{"formula": "single Sb atom adsorbed at the B step edge (triangular microfacet) of Hf(0001)", "xc": "transition-state theory on PBEsol", "remark": "the same calculation in r2SCAN+rVV10 missed its lab check on barriers", "rate per path of descending the step by a hop (25 °C) [s⁻¹]": 1.8, "rate per path of descending the step by a hop (100 °C) [s⁻¹]": 410, "rate per path of descending the step by a hop (250 °C) [s⁻¹]": 210000, "rate per path of descending the step by a hop (400 °C) [s⁻¹]": 6.6e+06}